DFT results

When the (100) surface of KAg2PSe4 (I-42m) (3.4 Å film) is calculated with r²SCAN, the surface energy γ is 0.19 J m⁻². When La3MoO6 (R-3) is calculated with CAM-B3LYP (remark: not the ground state), the calculated largest gap near EF is 5.732 eV, the calculated energy of the lowest unoccupied state relative to the highest occupied state is 5.732 eV and the highest spin moment of any atom is 2.071 μ_B. We ran r²SCAN on the (100) Na3H2I surface (#71) (8.6 Å thick) and found that its surface energy γ is 0.30 J m⁻². When Li_{Zn} in Rh4ZnGe2 (#123) (1 of 4 replaced) is calculated with SevenNet-l3i5 (machine-learned potential), the ΔE_sub is -0.42 eV. When Nb2Au3 (#139) is calculated with GGA-PBEsol, the lowest optical phonon frequency at Γ (imaginary shown as negative) is 62.06 cm^-1. When NiCu4Al2 (R3m) is calculated with r²SCAN, the unit cell dimension a is 2.645 Å, the cell parameter along the c axis is 42.45 Å, the mass density is 7.108 g cm⁻³, the mean nearest-neighbor separation is 2.510 Å and the separation of the closest pair of atoms is 2.433 Å. We ran optB86b-vdW on Cd_{Al} in Al2B5N7 (#8) (1 of 6 replaced) and found that its net spin magnetic moment per cell is 0.999 μ_B and its highest spin moment of any atom is 0.161 μ_B. When Sc_{Ca} in CaPbSn2O6 (#38) (Sc doping level: 16.7%) is calculated with r²SCAN, the unit cell dimension a is 3.834 Å, the cell parameter along the b axis is 7.780 Å, the cell parameter along the c axis is 9.487 Å, the mean distance between the dopant and its 8 nearest neighbours is 2.329 Å and the change in cell volume per atom is -0.080 %. When the (11-20) surface of Co2AgAl (P-6m2) (5.3 Å film) is calculated with HISS, the N(E) within ~0.2 eV of EF is 0.231 states/eV per atom, the spin polarization near EF is 16.43 % and the highest spin moment of any atom is 1.899 μ_B. We ran r²SCAN on the (11-20) hexagonal FeNiGe surface (8.0 Å thick) (remark: not the ground state) and found that its total magnetic moment per atom is 1.02 μB per atom. We ran r²SCAN on neutral F_{i} in Na2RhF6 (#162) (vs. pure elements, 27 atoms/cell) (remark: doubtful) and found that its defect formation energy is 0.49 eV. When Ni3Cu2Ga (P-3m1) is calculated with HSE06, the N(E) within ~0.4 eV of EF is 0.269 states/eV per atom. We ran r²SCAN on the (10-10) surface of Sr2CaAg6 (P6/mmm) (7.1 Å film) (remark: doubtful) and found that its workfunction is 3.36 eV. We ran SCAN on Y_{Ir} in IrGe4 (#152) (1 of 6 replaced) and found that its N(E) within ~0.4 eV of EF is 0.298 states/eV per atom. When a sheet of SnWMoS6 (Cm) (1 layer) is calculated with HISS+SOC, the calculated electronic band gap is 1.12 eV. We ran PET-OMat-S (machine-learned potential) on V3Cr (#71) and found that its lowest optical phonon frequency at Γ (imaginary shown as negative) is 212.4 cm^-1. When Si_{As} in MoAs (#156) (1 of 18 replaced) is calculated with r²SCAN, the N(E) within ~0.4 eV of EF is 0.458 states/eV per atom. When Au3InSb2 (Cmcm) is calculated with r²SCAN, the mass density is 11.27 g cm⁻³, the mean nearest-neighbor separation is 2.830 Å, the unit cell dimension a is 13.18 Å, the cell parameter along the b axis is 7.597 Å, the cell parameter along the c axis is 5.586 Å and the avg. distance from Sb to its 6 NNs is 2.900 Å. We ran r2SCAN+D3(BJ) on V substituting for Ti (next to 8 Rh and 4 Ti) in Ti3IrRh2 (P4/mmm) (1 in 12) and found that its ΔE_sub is 0.86 eV. We ran PET-OMat-S (machine-learned potential) on Zn3Ga2Ge3N8 (#81) and found that its Hill-averaged shear modulus GH is 94.85 GPa, its E_VRH is 237.2 GPa, its elastic constant C11 is 240.1 GPa, its elastic constant C12 is 116.5 GPa, its elastic constant C13 is 120.9 GPa and its elastic constant C33 is 229.4 GPa. We ran r2SCAN+SOC on Tl substituting for Al in UNi4Al (F-43m) (1 in 4) and found that its N(E) within ~0.4 eV of EF is 1.304 states/eV per atom. We ran r2SCAN+D3(BJ) on a nanosheet of Hf4SSe6Te (#8) (layer number N = 1) and found that its CBM depth below vacuum is 4.87 eV. We ran LDA on a neutral Nb-on-Sc antisite (site 2 of 2) in Sc3TaNb2C6 (C2/m) (36-atom cell) and found that its N(E) within ~0.4 eV of EF is 0.203 states/eV per atom. When Mg3Y3Hg3Tl2In (#44) is calculated with PET-MAD-S 1.6 (machine-learned potential), the Hill-averaged shear modulus GH is 12.82 GPa, the E_VRH is 35.77 GPa, the frequency of the highest optical mode at Γ in the computed cell is 192.8 cm^-1, the mixing enthalpy with respect to F-43m MgYHgTl and F-43m MgYHgIn is -0.791 meV/atom, the Poisson's ratio (Voigt–Reuss–Hill average) is 0.395 and the polycrystalline longitudinal sound velocity is 2.936 km s⁻¹. When the (001) HfTa5Mo6 surface (#71) (13.6 Å thick) is calculated with HSE06 (remark: doubtful: it includes the strain energy of another functional's geometry), the surface energy γ is 2.94 J m⁻². We ran HSEsol on the (10-10) GaAl2P3 surface (#157) (11.6 Å thick) (remark: doubtful: it includes the strain energy of another functional's geometry) and found that its surface energy γ is 0.90 J m⁻². We ran MACE-MPA-0 (machine-learned potential) on RuPb8 (P-62m) and found that its average volume per atom is 29.1 A^3/atom. We ran r²SCAN on Mg5GaSn (#123) and found that its unit cell dimension a is 4.634 Å and its cell parameter along the c axis is 7.181 Å. When the (100) surface of ErCo2Si2 (I4/mmm) (3.8 Å film) is calculated with r²SCAN, the total magnetic moment per atom is 1.01 μB per atom. When a nanosheet of ZnB2C8N8 (#164) (layer number N = 1) is calculated with PET-OMAD-S+D3(BJ) (machine-learned potential), the enthalpy of formation is 0.33 eV per atom. We ran r²SCAN on neutral Sn_{Cu} in Pd2CuSn (#123) (32 atoms/cell) and found that its N(E) within ~0.4 eV of EF is 0.427 states/eV per atom. We ran GGA-PBEsol on the (100) Zr2Ta2WC5 surface (#12) (13.8 Å thick) and found that its calculated electronic band gap is 0.00 eV.